| formula | symmetry | method | result |
|---|---|---|---|
| Sc5Mg4Hf | #123 | DFT-r2SCAN | interband ε2 (3 eV) 9.3; interband ε2 (5 eV) 6.4 |
| MgPtAu2 | #123 | DFT-r2SCAN | interband ε2 (3 eV) 9.7; interband ε2 (5 eV) 5.3 |
| Ba3Ca3Ag4 | #38 | DFT-r2SCAN | interband ε2 (3 eV) 4.7; interband ε2 (5 eV) 3.0 |
| V6W5Ge | #71 | DFT-r2SCAN | interband ε2 (3 eV) 24; interband ε2 (5 eV) 19 |
| MnPd2Ag | #139 | DFT-r2SCAN | interband ε2 (0.5 eV) 46; interband ε2 (0.75 eV) 24; interband ε2 (1 eV) 12; interband ε2 (1.25 eV) 14; interband ε2 (1.5 eV) 22; interband ε2 (2 eV) 28 |
| Sr2RhAuAl4 | #38 | DFT-r2SCAN | interband ε2 (0.5 eV) 70; interband ε2 (0.75 eV) 48; interband ε2 (1 eV) 25; interband ε2 (1.25 eV) 21; interband ε2 (1.5 eV) 15; interband ε2 (2 eV) 9.3 |
| Ni2InAl | #194 | DFT-r2SCAN | interband ε2 (0.5 eV) 26; interband ε2 (0.75 eV) 19; interband ε2 (1 eV) 9.7; interband ε2 (1.25 eV) 9.9; interband ε2 (1.5 eV) 12; interband ε2 (2 eV) 10 |
| Fe5Pt4 | I4/mmm | DFT-r2SCAN | interband ε2 (0.5 eV) 82; interband ε2 (0.75 eV) 38; interband ε2 (1 eV) 31; interband ε2 (1.25 eV) 30; interband ε2 (1.5 eV) 25; interband ε2 (2 eV) 27 |
| LaAu5Zn | #119 | DFT-r2SCAN | interband ε2 (0.5 eV) 98; interband ε2 (0.75 eV) 50; interband ε2 (1 eV) 38; interband ε2 (1.25 eV) 25; interband ε2 (1.5 eV) 22; interband ε2 (2 eV) 18 |
| MgNiRhGe | F-43m | DFT-r2SCAN | interband ε2 (3 eV) 11; interband ε2 (5 eV) 7.4 |
| La2MgRh3Ge4 | #115 | DFT-r2SCAN | interband ε2 (3 eV) 9.5; interband ε2 (5 eV) 7.7 |
| TiV5W6 | #71 | DFT-r2SCAN | interband ε2 (3 eV) 21; interband ε2 (5 eV) 23 |
| Cu2TeS | P-4m2 | DFT-r2SCAN | interband ε2 (3 eV) 1.5; interband ε2 (5 eV) 6.7 |
| YMgSn2 | I-42m | DFT-r2SCAN | interband ε2 (0.5 eV) 30; interband ε2 (0.75 eV) 46; interband ε2 (1 eV) 39; interband ε2 (1.25 eV) 34; interband ε2 (1.5 eV) 32; interband ε2 (2 eV) 31 |
| PdTi4S8 | #216 | DFT-r2SCAN | interband ε2 (0.5 eV) 27; interband ε2 (0.75 eV) 13; interband ε2 (1 eV) 17; interband ε2 (1.25 eV) 15; interband ε2 (1.5 eV) 16; interband ε2 (2 eV) 9.1 |
| Ba2RhPd3Sb4 | P-4m2 | DFT-r2SCAN | interband ε2 (0.5 eV) 40; interband ε2 (0.75 eV) 36; interband ε2 (1 eV) 31; interband ε2 (1.25 eV) 21; interband ε2 (1.5 eV) 12; interband ε2 (2 eV) 8.8 |
| LaRhPdSnSb | P4/nmm | DFT-r2SCAN | interband ε2 (0.5 eV) 56; interband ε2 (0.75 eV) 31; interband ε2 (1 eV) 23; interband ε2 (1.25 eV) 17; interband ε2 (1.5 eV) 12; interband ε2 (2 eV) 9.5 |
| Ca2LaPd4Ga2 | C2/m | DFT-r2SCAN | interband ε2 (0.5 eV) 96; interband ε2 (0.75 eV) 49; interband ε2 (1 eV) 35; interband ε2 (1.25 eV) 23; interband ε2 (1.5 eV) 15; interband ε2 (2 eV) 8.7 |
| Pd6Cu2Al | #69 | DFT-r2SCAN | interband ε2 (0.5 eV) 36; interband ε2 (0.75 eV) 30; interband ε2 (1 eV) 29; interband ε2 (1.25 eV) 27; interband ε2 (1.5 eV) 24; interband ε2 (2 eV) 16 |
| W2As3 | #11 | DFT-r2SCAN | interband ε2 (0.5 eV) 38; interband ε2 (0.75 eV) 38; interband ε2 (1 eV) 28; interband ε2 (1.25 eV) 22; interband ε2 (1.5 eV) 17; interband ε2 (2 eV) 17 |
| SrMg9Ir2 | #141 | DFT-r2SCAN | interband ε2 (3 eV) 8.3; interband ε2 (5 eV) 3.4 |
| Ti2AuB2 | Cmmm | DFT-r2SCAN | interband ε2 (3 eV) 12; interband ε2 (5 eV) 9.2 |
| Ni8PtP2 | #8 | DFT-r2SCAN | interband ε2 (3 eV) 11; interband ε2 (5 eV) 6.5 |
| Y3Pt4Al7 | #12 | DFT-r2SCAN | interband ε2 (3 eV) 9.6; interband ε2 (5 eV) 8.2 |
| Pd6Ga2P | #189 | DFT-r2SCAN | interband ε2 (0.5 eV) 56; interband ε2 (0.75 eV) 35; interband ε2 (1 eV) 18; interband ε2 (1.25 eV) 14; interband ε2 (1.5 eV) 16; interband ε2 (2 eV) 28 |
| Sr2Pd3CuGe4 | P-4m2 | DFT-r2SCAN | interband ε2 (3 eV) 5.0; interband ε2 (5 eV) 7.2 |
| Sc3Cu9Ga2 | #71 | DFT-r2SCAN | interband ε2 (3 eV) 9.6; interband ε2 (5 eV) 8.4 |
| La4IrS3 | #139 | r2SCAN+rVV10 | interband ε2 (3 eV) 11; interband ε2 (5 eV) 7.3 |
| Sc2PdAu | P4/mmm | DFT-r2SCAN | interband ε2 (3 eV) 5.9; interband ε2 (5 eV) 12 |
| RhPtGe2 | Pmc21 | DFT-r2SCAN | interband ε2 (0.5 eV) 6.7; interband ε2 (0.75 eV) 11; interband ε2 (1 eV) 14; interband ε2 (1.25 eV) 17; interband ε2 (1.5 eV) 19; interband ε2 (2 eV) 19 |
| YMg3Pt2 | #12 | DFT-r2SCAN | interband ε2 (3 eV) 8.6; interband ε2 (5 eV) 4.7 |
| HfRhCu4 | F-43m | DFT-r2SCAN | interband ε2 (3 eV) 14; interband ε2 (5 eV) 8.6 |